crystal & symmetry & case & method & remark & direction-averaged hole mass m$_h$ (harmonic mean) [m_0] \\
\hline
trigonal La$_2$SnI$_2$ & P$\bar{3}$m1 & two-dimensional (2D) nanosheet, 1-layer slab & rVV10 & doubtful: the gap is so narrow that the bands may be inverted & 0.543 \\